Simulation summary

When ZnCPN [Fdd2] is calculated with OFR2 (remark: doubtful: it includes the strain energy of another functional's geometry), the formation energy referenced to the I4̄2d phases of ZnCN₂ and ZnCP₂ is 11.33 meV atom⁻¹.